DFT results

According to r2SCAN+rVV10, Mn3Rh4Sb [R-3m, rhombohedral] has a largest atomic magnetic moment of 3.99 Bohr magnetons, a magnetic polarization J of 1.40 T, an absolute value of the spin polarization at EF of 89 % and a magnetic energy difference ΔE = E_other − EFM (lowest-energy other order) of 41 meV per magnetic atom.